Simulation summary

When Cd2SeTe2Zn [P3m1, No. 156] is calculated with PET-OMAD-S (machine-learned potential), the formation energy is -0.40 eV/atom.
We ran DFT-r2SCAN on Br4Rb2Zn [I4/mmm, No. 139] and found that its formation energy is -1.67 eV/atom.
We ran optB88-vdW on Au3PdPt8 [C2/m, No. 12] (remark: doubtful: it includes the strain energy of another functional's geometry) and found that its formation energy is 0.05 eV/atom.
When GaLa2Te [Cmcm, No. 63] is calculated with PET-MAD-S 1.6 (machine-learned potential), the formation energy is -1.26 eV/atom.